{"formula": "La2PTe", "sg": "#160", "case": "neutral interstitial tellurium, 28-atom host supercell, chemical potentials taken from the elemental phases", "xc": "DFT (LDA)", "remark": "doubtful: it includes the strain energy of another functional's geometry", "E_form [eV]": 0.2}
{"formula": "Ca4CoNi3O4", "sg": "#69", "xc": "DFT-PBEsol", "DOS within ~0.4 eV of E_F [states/eV per atom]": 0.385, "spin polarization near the Fermi level [%]": -48.42, "largest on-site spin moment [μ_B]": 0.933, "energy of mixing ΔE_mix (reference states: CaNiO and CaCoO, both in space group P42/mmc) [meV/atom]": 8.735}
{"formula": "rock-salt ZrN", "sg": "#225", "case": "neutral nitrogen-site vacancy, simulation box of 32 atoms", "xc": "DFT-PBEsol", "DOS within ~0.4 eV of E_F [states/eV per atom]": 0.349}
{"formula": "ordered ZnSe0.5Te0.5", "sg": "#8", "xc": "MACE-MPA-0+D3(BJ) (machine-learned potential)", "lowest q = 0 optical phonon frequency ν_opt (minus sign if imaginary) [cm^-1]": 40.36}
{"formula": "SrInClBr2 (010) surface", "sg": "#11", "case": "9.4 Å slab", "xc": "DFT-r2SCAN", "theoretical energy gap [eV]": 3.7}
{"formula": "Ba2Ca3Ag2", "sg": "#12", "xc": "HSE12s", "theoretical energy gap [eV]": 0.0}
{"formula": "BaPdS2", "sg": "#63", "xc": "DFT-r2SCAN", "cell volume per atom [A^3/atom]": 26}
{"formula": "MgMnNi2N", "sg": "#123", "xc": "vdW-DF2", "cell volume per atom [A^3/atom]": 12}
{"formula": "Rb2CdPb", "sg": "#63", "case": "indium incorporated on the lead sublattice, 1 of 8 replaced", "xc": "DFT-HSE06", "remark": "doubtful", "theoretical largest E_g near the Fermi energy [eV]": 0.397, "theoretical electronic gap between occupied and empty levels [eV]": 0.397}
{"formula": "Zr2Sn (100) surface", "sg": "#139", "case": "9.3 Å slab", "xc": "WC", "DOS within ~0.2 eV of E_F [states/eV per atom]": 1.270}
{"formula": "CsFeMo2O8", "sg": "#147", "case": "neutral interstitial copper atom, 36-atom host supercell, chemical potentials taken from the elemental phases", "xc": "AM05", "remark": "not the ground state; doubtful: it includes the strain energy of another functional's geometry", "E_form [eV]": 0.9}
{"formula": "AgCu2PS4", "sg": "#31", "case": "palladium incorporated on the copper sublattice, doped with 12.5% palladium", "xc": "DFT (LDA)", "remark": "doubtful", "M_tot per cell [μ_B]": 0.280, "largest on-site spin moment [μ_B]": 0.116}